Calculated properties

Crystal & System & Method & Outward z-displacement of SiH at time 91.21 fs [Å] & Outward z-displacement of SiH at time 120.83 fs [Å] & Outward z-displacement of SiH at time 155.54 fs [Å] \\
\hline
Si(110):H (1 H on each outermost Si) & recoil ejection of SiH from the surface, kick 50° from the outward normal at a random open azimuth to the group SiH as a whole, which has 3 Si-Si bonds to the surface and whose Si lies 1.22 Å below the highest atom, 1.25 nm² cell at 0 K, one trajectory after a recoil of 12.64 eV & r²SCAN molecular dynamics & 3.51 & 4.01 & 4.50 \\